InGaS3 in P61, Cl substituting for S (site 2 of 3), 1 in 18 / DFT-PBEsol / ΔE_sub: 0.47 eV
tetragonal Co2ZrSi2 in I4/mmm, tetragonal, point defect Ir_Co, 25% Ir substitution / DFT-HSE06 / mean density of states in a window of roughly ±0.4 eV centred on EF: 0.302 states/eV per atom
rhombohedral Mg4Pd3 in R-3, rhombohedral, point defect Ag_Pd, 1 of 12 replaced / DFT (LDA) (remark: doubtful) / mean density of states in a window of roughly ±0.4 eV centred on EF: 0.379 states/eV per atom
orthorhombic V6W5Mo(001) surface in Immm, orthorhombic, 12.9 Å slab / BEEF-vdW / mean density of states in a window of roughly ±0.2 eV centred on EF: 0.921 states/eV per atom
orthorhombic AuCu5Zn2 in Pbam, orthorhombic, point defect Pt_Au, 1 of 4 replaced / mBEEF / mean density of states in a window of roughly ±0.4 eV centred on EF: 0.277 states/eV per atom
Mg3PdAu in Cmcm, (010) surface, 7.9 Å film / PET-OMat-S (machine-learned potential) / surface formation energy: 0.63 J/m2
cubic ordered Mg0.25Cd0.75Se in P-43m, cubic / DFT-HSE06 / G_Hill: 16.76 GPa / Young's modulus (Voigt–Reuss–Hill average): 45.26 GPa / elastic stiffness c11: 63.36 GPa / elastic stiffness c12: 43.95 GPa / elastic stiffness c44: 24.17 GPa / isotropic Poisson ratio (VRH): 0.350
chalcopyrite ZnSiAs2, point defect Te_As, 1 of 16 replaced / PET-OMAD-S (machine-learned potential) / ΔE_sub: 0.52 eV
orthorhombic BaLaCuS2Se in Cmcm, orthorhombic, point defect P_Se, 1 of 6 replaced / DFT-r2SCAN / ΔE_sub: 2.14 eV
monoclinic Rb2KYF6, neutral point defect v_F (site 2 of 3), 40-atom supercell, referenced to the pure elements / DFT-PBEsol / defect formation energy: 6.34 eV
tetragonal ordered In0.5Ga0.5Bi in I-42d, tetragonal / DFT-PBEsol / elastic stiffness c33: 53.18 GPa / elastic stiffness c44: 21.89 GPa / isotropic Poisson ratio (VRH): 0.310 / isotropic aggregate VP: 2.909 km/s / transverse sound velocity vt of the polycrystalline aggregate: 1.526 km/s / θD from the mean sound velocity: 155.8 K
cubic ordered CuI0.75Cl0.25 in P-43m, cubic / SevenNet-0 (machine-learned potential) / cell volume per atom: 25.8 A^3/atom